Ba$_3$FeO$_4$ [No. 167] by r2SCAN+U → density of states effective mass for electrons 1.3 m₀, CB effective density of states at 300 K 3.6e+19 cm^-3, energy offset of the next same-spin conduction band 0.04 eV, effective mass of holes 4.2 m₀, m*$_{DOS}$,h 6.0 m₀, N$_v$ at 300 K 3.6e+20 cm^-3
MgPdCu [No. 8] by r2SCAN → orbital-resolved DOS at E$_F$ for Pd 4d (eV⁻¹ per Pd atom) 0.11, orbital-resolved DOS at E$_F$ for Cu 3d (eV⁻¹ per Cu atom) 0.062
C$_{12}$H$_{22}$CoO$_6$ [No. 2] by HSE06 → calculated VBM–CBM gap 3.8 eV
AgBS$_2$ [No. 161] by HSE06 → calculated minimum direct band gap 3.08 eV, calculated band gap including spin-orbit coupling 3.00 eV
(H$_3$O)CF$_3$SO$_3$ [No. 14] by r2SCAN+rVV10 shifted to the HSE06 gap → lowest photon energy with direct absorption coefficient α$_{dir}$ ≥ 1 μm⁻¹ 9.16 eV, calculated E$_{onset}$ − E$_g$ 0.56 eV, lowest photon energy with direct absorption coefficient α$_{dir}$ ≥ 10 μm⁻¹ 9.48 eV, absorption coefficient at 589 nm from direct transitions 0.00 per μm, ideal solar cell efficiency for a 0.5 μm thick absorber with direct absorption only 0.0 %
CuAu$_6$In [No. 123] by r2SCAN → orbital-resolved DOS at E$_F$ for Cu 3d (eV⁻¹ per Cu atom) 0.079, orbital-resolved DOS at E$_F$ for Au 5d (eV⁻¹ per Au atom) 0.11, orbital-resolved DOS at E$_F$ for In 5s (eV⁻¹ per In atom) 0.12, orbital-resolved DOS at E$_F$ for In 5p (eV⁻¹ per In atom) 0.45
C$_{24}$H$_{24}$N$_2$O$_{12}$ [No. 2] by r2SCAN+rVV10 shifted to the HSE06 gap → calculated E$_{onset}$ − E$_g$ 0.01 eV, lowest photon energy with direct absorption coefficient α$_{dir}$ ≥ 10 μm⁻¹ 2.17 eV, absorption coefficient at 589 nm from direct transitions 0.00 per μm, ideal solar cell efficiency for a 0.5 μm thick absorber with direct absorption only 10.7 %
Ca$_2$NiPtSn$_4$ [No. 38] by r2SCAN → K$_0$ 68 GPa
CaIrInGa [No. 12] by r2SCAN → mean net atomic charge of Ca from Bader analysis 1.39 e, mean net atomic charge of Ir from Bader analysis -1.63 e, mean net atomic charge of In from Bader analysis 0.11 e, mean net atomic charge of Ga from Bader analysis 0.12 e
La$_4$Mg$_3$Sn [No. 166] by r2SCAN → modulus of rigidity (G) 20.0 GPa, elastic modulus 51.1 GPa, Poisson's ratio ν 0.28, ρ 4.96 g/cm^3, B 38.3 GPa, universal anisotropy factor A$_U$ 2.6
K$_3$CePu$_2$S$_6$ [No. 12] by HSE06 → calculated minimum direct band gap 2.53 eV
SrZn$_4$Sn$_3$ [No. 123] by r2SCAN → ε″ (interband, 0.5 eV) 48, ε″ (interband, 0.75 eV) 41, ε″ (interband, 1 eV) 35, ε″ (interband, 1.25 eV) 41, ε″ (interband, 1.5 eV) 26, ε″ (interband, 2 eV) 17